According to r2SCAN, the (100) surface of Ti6Rh7Ga16 (Fm-3m) has a γ_surf of 1.45 J/m².